## Mg2HgZnSe4 [#121], F_Se defect, growth conditions giving the lowest defect formation energy
r2SCAN+rVV10 with HSE06 band edges results
remark: further charges may be stable
E_form at the VBM (q = +1): 0.14 eV
E_form at the VBM (q = -1): 3.56 eV